At the r2SCAN level, Sn3TiS6Se2 (C2) (at 0.5 GPa) shows a longest S–neighbour distance in the first coordination sphere of 2.616 Å and a ΔV/V0 of -1.140 %. At the HSE06 level, Zn4BeMgS6 (Cm) (-1% uniaxial strain along [100]) shows a longest S–neighbour distance in the first coordination sphere of 2.441 Å and a ⟨ε⊥⟩ of 0.294 %. At the HSE06+D3 level, C22H24S2 (P-1) (at 3 GPa) shows a longest S–neighbour distance in the first coordination sphere of 1.730 Å and a ΔV/V0 of -15.29 %. At the r2SCAN+D3(BJ) level, Hf3SSe3Te2 (Cm) (+1.6% biaxial strain in the (100) plane) shows a longest S–neighbour distance in the first coordination sphere of 2.540 Å and a strain perpendicular to the (100) plane of -1.560 %. According to HSE06+D3, C7H7NO2S4 (P21/c) (at 1 GPa) has a longest S–neighbour distance in the first coordination sphere of 1.747 Å and a ΔV/V0 of -5.807 %. At the r2SCAN level, La4As2SSe2 (C2/m) (+2% uniaxial strain along [010]) shows a longest S–neighbour distance in the first coordination sphere of 2.864 Å and a ⟨ε⊥⟩ of -0.299 %. According to r2SCAN, BaCuSO (Pmmm) (+0.75% uniaxial strain along [001]) has a longest S–neighbour distance in the first coordination sphere of 2.177 Å. According to HSE06+D3, C6H12S2 (P-1) (at 1 GPa) has a longest S–neighbour distance in the first coordination sphere of 1.789 Å and a ΔV/V0 of -8.973 %. At the r2SCAN+D3(BJ) level, C3S8 (P-1) (at 1 GPa) shows a longest S–neighbour distance in the first coordination sphere of 2.067 Å and a ΔV/V0 of -6.302 %. At the HSE06+D3 level, TeSO4 (C2/c) (at 8 GPa) shows a longest S–neighbour distance in the first coordination sphere of 1.443 Å and a ΔV/V0 of -30.19 %. At the r2SCAN+D3(BJ) level, ordered CuVSe1.5S1.5 (Pm) (-1.5% uniaxial strain along [001]) shows a longest S–neighbour distance in the first coordination sphere of 2.393 Å and a ⟨ε⊥⟩ of 0.503 %. According to rVV10, SiS (Cmc21) has a longest S–neighbour distance in the first coordination sphere of 2.180 Å. According to r2SCAN, ordered ScSe0.2S0.8 (Immm) (-0.5% uniaxial strain along [100]) has a longest S–neighbour distance in the first coordination sphere of 2.637 Å and a ⟨ε⊥⟩ of 0.160 %. According to HSE06+D3, SeS (P1) (+1% biaxial strain in the (001) plane) has a longest S–neighbour distance in the first coordination sphere of 2.207 Å and a strain perpendicular to the (001) plane of -0.111 %. According to HSE06, ordered Cd0.125Hg0.375Mg0.5S0.25Se0.75 (Cm) (-1% uniaxial strain along [010]) has a longest S–neighbour distance in the first coordination sphere of 2.591 Å and a ⟨ε⊥⟩ of 0.345 %. According to PBEsol, CuNpCsS3 (Cmcm) has a longest S–neighbour distance in the first coordination sphere of 2.642 Å. According to r2SCAN, AlBi2S4I (C2/m) (-1% biaxial strain in the (001) plane) has a longest S–neighbour distance in the first coordination sphere of 2.678 Å and a strain perpendicular to the (001) plane of 0.954 %. According to rVV10, C34H22S4 (C2/m) (at 1.5 GPa) has a longest S–neighbour distance in the first coordination sphere of 1.762 Å and a ΔV/V0 of -8.999 %. According to HSE06, SnCdAg2TeS2Se (Cm) (+2.4% uniaxial strain along [010]) has a longest S–neighbour distance in the first coordination sphere of 2.635 Å and a ⟨ε⊥⟩ of -0.787 %. At the rVV10 level, C17H22O5S (P1) shows a longest S–neighbour distance in the first coordination sphere of 1.854 Å. At the HSE06+D3 level, S (C2/c) (at 6 GPa) shows a longest S–neighbour distance in the first coordination sphere of 2.114 Å and a ΔV/V0 of -27.61 %. According to r2SCAN+D3(BJ), MoNb2TaS8 (Pmm2) (-0.5% uniaxial strain along [100]) has a longest S–neighbour distance in the first coordination sphere of 2.477 Å and a ⟨ε⊥⟩ of 0.082 %. According to r2SCAN+D3(BJ), C6H9N3S2 (P21) (-1.2% biaxial strain in the (001) plane) has a longest S–neighbour distance in the first coordination sphere of 1.675 Å and a strain perpendicular to the (001) plane of 0.151 %. According to rVV10, Cr2TiS6 (C2/m) (+0.75% uniaxial strain along [010]) has a longest S–neighbour distance in the first coordination sphere of 2.435 Å and a ⟨ε⊥⟩ of -0.216 %. At the r2SCAN level, ordered Cd0.25Hg0.75S0.25Te0.75 (Amm2) (-1% biaxial strain in the (001) plane) shows a longest S–neighbour distance in the first coordination sphere of 2.630 Å and a strain perpendicular to the (001) plane of 1.408 %. At the HSE06+D3 level, As2S3 (P-1) (+1% uniaxial strain along [010]) shows a longest S–neighbour distance in the first coordination sphere of 2.264 Å and a ⟨ε⊥⟩ of -0.227 %. According to r2SCAN+D3(BJ), C3H20N4S10 (Fmm2) (at 1 GPa) has a longest S–neighbour distance in the first coordination sphere of 1.722 Å and a ΔV/V0 of -6.812 %. According to HSE06+D3, C8H12S4 (P-1) (at 0.5 GPa) has a longest S–neighbour distance in the first coordination sphere of 1.609 Å and a ΔV/V0 of -4.935 %. At the HSE06 level, HgLi2GeS2Se2 (Fmm2) (-1% biaxial strain in the (001) plane) shows a longest S–neighbour distance in the first coordination sphere of 2.604 Å and a strain perpendicular to the (001) plane of 1.212 %. At the HSE06+D3 level, Sb2AsS2 (C2/m) (+2.25% biaxial strain in the (001) plane) shows a longest S–neighbour distance in the first coordination sphere of 2.708 Å and a strain perpendicular to the (001) plane of -1.407 %. According to r2SCAN+D3(BJ), C7H9NO6S (P-1) (at 1.5 GPa) has a longest S–neighbour distance in the first coordination sphere of 1.569 Å and a ΔV/V0 of -6.110 %. According to r2SCAN, Cu2B2S3Se (Pc) (-3% uniaxial strain along [100]) has a longest S–neighbour distance in the first coordination sphere of 1.981 Å and a ⟨ε⊥⟩ of 0.827 %.